Relaxed structures from a DFT study of interstitial Ga at the Lomer edge dislocation in Si (Fd-3m)

They can include metastable forms and reference structures, such as a clean host or a free molecule. Learned potentials proposed many of the starting structures, and made any amorphous part.

The defect in the dipole's cell (GaSi560, charge -3), relaxed in r2SCAN:
561
Lattice="19.118 -19.3038 -1.9265 19.1181 19.3038 1.9234 0 0 15.3992" pbc="T T T"
Si 31.331 -6.084 -0.057
Si 29.4 -4.646 -0.085
Si 19.21 -17.246 -0.006
Si 21.226 -15.864 -0.005
Si 17.395 -15.844 -0.004
Si 15.894 -11.691 0.001
Si 19.636 -11.739 0.001
Si 23.48 -11.728 -0.003
Si 12.126 -11.568 0.001
Si 25.458 -10.36 -0.007
Si 14.05 -10.302 0.001
Si 17.784 -10.325 0.003
Si 21.56 -10.344 0.005
Si 8.286 -6.477 -0.003
Si 12.126 -6.475 -0.003
Si 15.834 -6.311 0.001
Si 19.535 -6.197 0.011
Si 23.399 -6.158 0.013
Si 27.364 -6.017 0.004
Si 10.205 -5.24 -0.005
Si 6.504 -5.026 -0.004
Si 13.906 -5.022 -0.003
Si 17.585 -4.814 0.008
Si 21.392 -4.799 0.017
Si 33.383 -4.753 -0.022
Si 25.286 -4.72 0.023
Si 9.015 -1.243 -0.007
Si 11.396 -1.24 -0.008
Si 5.429 -0.762 -0.006
Si 14.973 -0.76 0
Si 1.565 -0.706 -0.008
Si 18.819 -0.703 0.004
Si 22.673 -0.663 0.013
Si 35.939 -0.665 -0.014
Si 32.008 -0.566 -0.012
Si 26.529 -0.482 0.013
Si 29.924 -3.409 1.838
Si 18.868 -18.589 1.922
Si 17.585 -14.488 1.922
Si 21.405 -14.492 1.921
Si 19.537 -13.107 1.925
Si 23.406 -13.13 1.922
Si 15.819 -13.008 1.925
Si 10.2 -9.019 1.925
Si 14.055 -9.016 1.925
Si 17.788 -8.987 1.928
Si 21.56 -8.953 1.931
Si 25.455 -8.925 1.919
Si 29.323 -8.919 1.911
Si 8.269 -7.753 1.924
Si 12.131 -7.751 1.924
Si 15.898 -7.625 1.926
Si 19.634 -7.564 1.935
Si 23.476 -7.562 1.933
Si 27.385 -7.479 1.91
Si 10.207 -3.994 1.921
Si 6.606 -3.726 1.922
Si 13.808 -3.72 1.922
Si 17.366 -3.46 1.935
Si 21.135 -3.432 1.943
Si 33.687 -3.376 1.906
Si 8.521 -2.478 1.919
Si 11.889 -2.475 1.918
Si 5.019 -2.097 1.92
Si 15.395 -2.09 1.925
Si 19.154 -2.04 1.933
Si 22.95 -2.015 1.944
Si 31.848 -1.981 1.895
Si 35.703 -2.026 1.914
Si 7.952 1.901 1.918
Si 12.444 1.902 1.916
Si 3.952 2.027 1.92
Si 16.424 2.032 1.916
Si 20.266 2.061 1.927
Si 24.022 2.142 1.938
Si 34.531 2.097 1.918
Si 27.597 2.469 1.934
Si 30.977 2.451 1.926
Si 10.201 3.121 1.913
Si 6.056 3.348 1.92
Si 14.334 3.356 1.907
Si 18.265 3.447 1.914
Si 22.057 3.493 1.924
Si 25.671 3.714 1.935
Si 32.907 3.696 1.924
Si 29.294 3.976 1.929
Si 8.264 7.494 1.917
Si 12.13 7.491 1.91
Si 16.032 7.57 1.909
Si 19.863 7.574 1.918
Si 23.608 7.619 1.926
Si 27.379 7.736 1.927
Si 10.202 8.938 1.911
Si 14.063 8.933 1.903
Si 17.947 8.965 1.913
Si 21.72 8.982 1.92
Si 25.456 9.002 1.924
Si 29.312 9.002 1.924
Si 23.696 12.989 1.919
Si 16.141 13.126 1.903
Si 19.998 13.104 1.915
Si 18.141 14.495 1.914
Si 21.948 14.486 1.919
Si 24.985 -3.343 1.953
Si 26.573 -1.668 2.025
Ga 28.76 -1.777 3.133
Si 19.211 -17.245 3.846
Si 21.226 -15.862 3.847
Si 17.395 -15.843 3.847
Si 15.894 -11.691 3.849
Si 23.481 -11.727 3.848
Si 25.458 -10.357 3.844
Si 8.286 -6.477 3.849
Si 12.126 -6.475 3.849
Si 27.384 -6.018 3.812
Si 10.205 -5.24 3.847
Si 6.505 -5.027 3.848
Si 13.906 -5.022 3.848
Si 29.442 -4.667 3.82
Si 33.391 -4.745 3.84
Si 9.013 -1.244 3.845
Si 11.393 -1.24 3.843
Si 5.428 -0.762 3.847
Si 1.562 -0.705 3.847
Si 35.934 -0.662 3.841
Si 31.987 -0.57 3.819
Si 7.56 0.55 3.844
Si 12.843 0.555 3.841
Si 3.621 0.673 3.846
Si 16.764 0.685 3.842
Si 34.111 0.762 3.839
Si 28.059 1.199 3.847
Si 30.47 1.187 3.832
Si 10.195 4.583 3.839
Si 6.181 4.747 3.845
Si 14.205 4.75 3.835
Si 18.088 4.814 3.842
Si 33.008 5.003 3.847
Si 8.24 6.048 3.841
Si 12.156 6.048 3.834
Si 16.1 6.174 3.834
Si 19.946 6.213 3.845
Si 31.227 6.458 3.85
Si 21.728 10.318 3.846
Si 25.463 10.287 3.849
Si 14.068 10.363 3.831
Si 17.957 10.351 3.84
Si 16.046 11.737 3.838
Si 19.887 11.741 3.843
Si 23.621 11.677 3.846
Si 12.155 11.814 3.828
Si 22.166 15.84 3.844
Si 18.391 15.857 3.841
Si 20.371 17.25 3.843
Si 19.636 -11.739 3.85
Si 12.127 -11.568 3.85
Si 14.05 -10.302 3.85
Si 17.784 -10.326 3.852
Si 21.56 -10.344 3.854
Si 15.834 -6.311 3.853
Si 19.536 -6.197 3.863
Si 23.4 -6.163 3.863
Si 31.35 -6.096 3.865
Si 17.585 -4.815 3.858
Si 21.392 -4.8 3.862
Si 25.288 -4.732 3.857
Si 14.967 -0.758 3.853
Si 18.802 -0.698 3.862
Si 22.637 -0.65 3.872
Si 26.347 -0.386 3.943
Si 20.605 0.724 3.854
Si 24.329 0.914 3.941
Si 21.886 4.84 3.856
Si 25.591 5.016 3.86
Si 29.304 5.225 3.852
Si 23.664 6.307 3.853
Si 27.381 6.46 3.854
Si 29.288 -2.993 5.613
Si 18.857 -18.592 5.769
Si 17.586 -14.487 5.772
Si 21.405 -14.491 5.771
Si 19.537 -13.106 5.775
Si 23.406 -13.129 5.773
Si 15.821 -13.007 5.774
Si 10.201 -9.02 5.776
Si 14.055 -9.017 5.776
Si 17.787 -8.989 5.779
Si 21.56 -8.955 5.782
Si 25.462 -8.916 5.767
Si 29.319 -8.915 5.762
Si 8.27 -7.753 5.775
Si 12.132 -7.752 5.774
Si 15.897 -7.627 5.777
Si 19.632 -7.566 5.785
Si 23.475 -7.564 5.782
Si 27.39 -7.456 5.753
Si 10.204 -3.992 5.77
Si 6.594 -3.723 5.772
Si 13.815 -3.718 5.772
Si 17.389 -3.459 5.785
Si 21.195 -3.431 5.789
Si 25.115 -3.332 5.782
Si 33.479 -3.334 5.76
Si 8.515 -2.478 5.77
Si 11.892 -2.475 5.768
Si 4.999 -2.098 5.771
Si 15.41 -2.092 5.774
Si 19.189 -2.042 5.779
Si 23.027 -2.01 5.78
Si 35.585 -2.019 5.76
Si 31.579 -1.89 5.751
Si 26.956 -1.839 5.774
Si 7.951 1.901 5.769
Si 12.443 1.902 5.767
Si 3.951 2.027 5.771
Si 16.421 2.033 5.77
Si 20.26 2.065 5.783
Si 34.532 2.096 5.763
Si 30.982 2.439 5.76
Si 27.592 2.46 5.774
Si 10.2 3.121 5.764
Si 6.055 3.348 5.771
Si 14.332 3.356 5.759
Si 18.261 3.448 5.767
Si 22.026 3.526 5.811
Si 25.668 3.714 5.787
Si 32.907 3.695 5.769
Si 29.294 3.963 5.767
Si 8.264 7.495 5.767
Si 12.129 7.492 5.762
Si 16.031 7.572 5.762
Si 19.863 7.575 5.772
Si 23.607 7.62 5.778
Si 27.38 7.738 5.777
Si 10.201 8.939 5.763
Si 14.061 8.936 5.761
Si 17.946 8.966 5.766
Si 21.719 8.983 5.773
Si 25.456 9.002 5.775
Si 29.313 9.002 5.774
Si 23.697 12.988 5.773
Si 16.144 13.128 5.773
Si 19.999 13.104 5.772
Si 18.144 14.495 5.768
Si 21.95 14.486 5.77
Si 23.976 2.187 5.859
Si 29.295 -4.52 7.604
Si 19.207 -17.246 7.693
Si 21.224 -15.863 7.695
Si 17.394 -15.842 7.697
Si 15.893 -11.694 7.701
Si 19.636 -11.739 7.701
Si 23.482 -11.723 7.697
Si 12.126 -11.573 7.7
Si 25.46 -10.352 7.692
Si 14.049 -10.305 7.7
Si 17.783 -10.327 7.703
Si 21.559 -10.344 7.705
Si 8.283 -6.475 7.698
Si 12.124 -6.474 7.698
Si 15.834 -6.31 7.701
Si 19.536 -6.197 7.711
Si 23.395 -6.161 7.708
Si 27.353 -6.011 7.68
Si 31.26 -6.014 7.669
Si 10.203 -5.239 7.696
Si 6.499 -5.026 7.697
Si 13.906 -5.022 7.697
Si 17.587 -4.816 7.707
Si 21.396 -4.802 7.709
Si 25.283 -4.731 7.7
Si 33.335 -4.736 7.68
Si 9.014 -1.243 7.694
Si 11.395 -1.24 7.692
Si 5.422 -0.763 7.695
Si 14.979 -0.76 7.701
Si 1.551 -0.706 7.695
Si 18.831 -0.704 7.707
Si 22.69 -0.666 7.713
Si 35.91 -0.665 7.688
Si 26.59 -0.527 7.72
Si 31.97 -0.547 7.679
Si 7.557 0.548 7.694
Si 12.85 0.552 7.689
Si 3.615 0.672 7.695
Si 16.781 0.68 7.689
Si 20.641 0.715 7.698
Si 24.471 0.799 7.729
Si 34.101 0.769 7.691
Si 28.094 1.227 7.701
Si 30.482 1.22 7.695
Si 10.195 4.584 7.69
Si 6.181 4.748 7.696
Si 14.205 4.751 7.687
Si 18.088 4.814 7.694
Si 21.873 4.857 7.731
Si 25.596 5.019 7.709
Si 33.011 5.004 7.693
Si 29.306 5.216 7.693
Si 8.239 6.049 7.692
Si 12.155 6.048 7.686
Si 16.099 6.174 7.688
Si 19.937 6.225 7.708
Si 23.665 6.307 7.705
Si 27.387 6.459 7.702
Si 31.227 6.455 7.696
Si 14.078 10.348 7.702
Si 17.96 10.35 7.695
Si 21.73 10.317 7.699
Si 25.465 10.286 7.701
Si 16.049 11.73 7.696
Si 19.889 11.738 7.696
Si 23.622 11.675 7.698
Si 12.169 11.789 7.708
Si 22.132 15.845 7.694
Si 18.308 15.871 7.692
Si 20.324 17.253 7.694
Si 18.858 -18.591 9.617
Si 17.588 -14.486 9.622
Si 21.407 -14.49 9.619
Si 19.538 -13.106 9.625
Si 23.408 -13.127 9.621
Si 15.82 -13.009 9.627
Si 10.2 -9.019 9.626
Si 14.054 -9.017 9.624
Si 17.788 -8.988 9.628
Si 21.56 -8.952 9.631
Si 25.456 -8.919 9.621
Si 29.31 -8.907 9.61
Si 8.269 -7.752 9.623
Si 12.131 -7.751 9.623
Si 15.897 -7.626 9.625
Si 19.633 -7.564 9.634
Si 23.475 -7.561 9.63
Si 27.378 -7.46 9.606
Si 10.205 -3.991 9.62
Si 6.593 -3.722 9.621
Si 13.819 -3.717 9.621
Si 17.399 -3.459 9.634
Si 21.211 -3.435 9.638
Si 25.15 -3.342 9.634
Si 33.462 -3.34 9.607
Si 29.298 -3.104 9.58
Si 8.515 -2.478 9.619
Si 11.894 -2.476 9.617
Si 4.996 -2.099 9.62
Si 15.416 -2.093 9.623
Si 19.203 -2.046 9.627
Si 23.05 -2.018 9.633
Si 35.572 -2.02 9.611
Si 27.036 -1.885 9.633
Si 31.563 -1.896 9.602
Si 7.951 1.9 9.618
Si 12.449 1.9 9.616
Si 3.95 2.026 9.62
Si 16.434 2.028 9.616
Si 20.283 2.052 9.625
Si 34.527 2.098 9.616
Si 27.608 2.466 9.627
Si 30.988 2.458 9.62
Si 10.202 3.12 9.613
Si 6.055 3.348 9.62
Si 14.339 3.353 9.608
Si 18.278 3.439 9.612
Si 22.079 3.478 9.636
Si 25.683 3.711 9.632
Si 32.913 3.705 9.621
Si 29.301 3.977 9.625
Si 8.262 7.496 9.619
Si 12.127 7.493 9.613
Si 16.034 7.567 9.619
Si 19.858 7.583 9.629
Si 23.611 7.62 9.629
Si 27.385 7.734 9.629
Si 10.196 8.942 9.613
Si 14.066 8.928 9.621
Si 17.943 8.969 9.623
Si 21.721 8.982 9.625
Si 25.461 9 9.626
Si 29.316 9.001 9.625
Si 23.689 12.992 9.621
Si 16.11 13.143 9.613
Si 19.982 13.11 9.619
Si 18.118 14.499 9.615
Si 21.936 14.487 9.619
Si 24.057 2.114 9.652
Si 19.213 -17.245 11.541
Si 21.228 -15.862 11.543
Si 17.398 -15.843 11.544
Si 23.482 -11.725 11.548
Si 25.459 -10.354 11.545
Si 14.05 -10.303 11.55
Si 8.283 -6.475 11.548
Si 12.125 -6.474 11.548
Si 27.351 -6.022 11.541
Si 31.274 -6.03 11.532
Si 10.203 -5.239 11.545
Si 6.5 -5.026 11.546
Si 13.908 -5.022 11.546
Si 33.34 -4.737 11.533
Si 29.312 -4.555 11.518
Si 9.014 -1.243 11.543
Si 11.397 -1.24 11.541
Si 5.422 -0.763 11.544
Si 14.982 -0.761 11.55
Si 1.551 -0.707 11.543
Si 35.912 -0.667 11.536
Si 31.962 -0.552 11.533
Si 7.558 0.548 11.543
Si 12.852 0.552 11.539
Si 3.615 0.671 11.544
Si 16.785 0.678 11.538
Si 20.646 0.712 11.548
Si 34.1 0.763 11.539
Si 10.195 4.583 11.539
Si 6.181 4.748 11.545
Si 14.208 4.748 11.535
Si 18.099 4.804 11.538
Si 8.239 6.048 11.541
Si 12.155 6.046 11.534
Si 16.111 6.16 11.533
Si 19.952 6.209 11.544
Si 21.725 10.321 11.546
Si 25.462 10.289 11.548
Si 14.051 10.379 11.534
Si 17.947 10.359 11.542
Si 16.033 11.743 11.538
Si 19.88 11.743 11.543
Si 23.618 11.677 11.546
Si 12.13 11.842 11.524
Si 22.127 15.844 11.544
Si 18.298 15.87 11.54
Si 20.317 17.251 11.542
Si 15.894 -11.691 11.551
Si 19.637 -11.738 11.55
Si 12.127 -11.569 11.551
Si 17.784 -10.326 11.552
Si 21.56 -10.343 11.555
Si 15.835 -6.31 11.55
Si 19.538 -6.197 11.561
Si 23.399 -6.162 11.56
Si 17.589 -4.816 11.557
Si 21.399 -4.803 11.561
Si 25.289 -4.733 11.56
Si 18.836 -0.707 11.554
Si 22.7 -0.671 11.563
Si 26.636 -0.549 11.575
Si 24.499 0.773 11.567
Si 28.104 1.233 11.556
Si 30.49 1.229 11.551
Si 21.894 4.836 11.551
Si 25.601 5.013 11.557
Si 33.01 5.002 11.552
Si 29.311 5.216 11.556
Si 23.672 6.302 11.552
Si 27.39 6.456 11.555
Si 31.229 6.456 11.551
Si 14.068 8.925 13.444
Si 18.872 -18.589 13.465
Si 17.586 -14.488 13.471
Si 21.405 -14.492 13.47
Si 19.537 -13.107 13.474
Si 23.406 -13.13 13.471
Si 15.821 -13.007 13.476
Si 10.201 -9.02 13.475
Si 14.055 -9.016 13.474
Si 17.788 -8.988 13.477
Si 21.561 -8.953 13.482
Si 25.46 -8.919 13.473
Si 29.32 -8.917 13.461
Si 8.269 -7.753 13.472
Si 12.132 -7.752 13.473
Si 15.898 -7.626 13.475
Si 19.633 -7.565 13.484
Si 23.476 -7.56 13.484
Si 27.388 -7.463 13.47
Si 10.206 -3.992 13.47
Si 6.595 -3.723 13.471
Si 13.818 -3.718 13.471
Si 17.395 -3.459 13.483
Si 21.207 -3.435 13.49
Si 25.146 -3.34 13.492
Si 33.481 -3.344 13.46
Si 29.315 -3.107 13.461
Si 8.516 -2.478 13.468
Si 11.894 -2.475 13.467
Si 5 -2.098 13.469
Si 15.414 -2.092 13.474
Si 19.198 -2.045 13.478
Si 23.044 -2.016 13.49
Si 35.585 -2.019 13.462
Si 27.028 -1.881 13.52
Si 31.581 -1.902 13.46
Si 7.952 1.901 13.467
Si 12.448 1.901 13.464
Si 3.953 2.027 13.468
Si 16.431 2.028 13.464
Si 20.278 2.054 13.474
Si 24.042 2.126 13.474
Si 34.533 2.095 13.465
Si 30.989 2.439 13.493
Si 27.609 2.46 13.487
Si 10.202 3.12 13.462
Si 6.056 3.348 13.469
Si 14.338 3.353 13.457
Si 18.274 3.44 13.463
Si 22.071 3.485 13.469
Si 25.683 3.708 13.483
Si 32.911 3.696 13.48
Si 29.306 3.967 13.484
Si 8.263 7.496 13.466
Si 12.127 7.493 13.458
Si 16.036 7.564 13.451
Si 19.864 7.573 13.466
Si 23.61 7.618 13.474
Si 27.381 7.736 13.476
Si 10.197 8.944 13.459
Si 17.947 8.962 13.46
Si 21.721 8.981 13.469
Si 25.457 9.002 13.473
Si 29.314 9.002 13.474
Si 23.689 12.992 13.47
Si 16.113 13.142 13.462
Si 19.983 13.11 13.467
Si 18.119 14.499 13.465
Si 21.937 14.487 13.468
Si 7.561 0.549 15.392
Si 12.847 0.554 15.389
Si 3.622 0.673 15.393
Si 16.774 0.681 15.388
Si 20.628 0.718 15.401
Si 24.444 0.818 15.397
Si 34.121 0.763 15.389
Si 28.091 1.222 15.417
Si 30.486 1.188 15.418
Si 10.196 4.583 15.388
Si 6.181 4.748 15.394
Si 14.206 4.75 15.383
Si 18.091 4.811 15.388
Si 21.89 4.837 15.396
Si 25.594 5.015 15.406
Si 33.01 5.005 15.401
Si 29.305 5.223 15.403
Si 8.241 6.048 15.389
Si 12.156 6.048 15.381
Si 16.102 6.172 15.38
Si 19.949 6.211 15.39
Si 23.667 6.305 15.4
Si 27.383 6.459 15.402
Si 31.228 6.457 15.4
Si 14.078 10.346 15.364
Si 17.96 10.348 15.384
Si 21.73 10.316 15.393
Si 25.464 10.287 15.397
Si 16.049 11.729 15.379
Si 19.889 11.738 15.389
Si 23.621 11.676 15.394
Si 12.171 11.788 15.358
Si 22.132 15.844 15.393
Si 18.308 15.869 15.39
Si 20.324 17.252 15.392
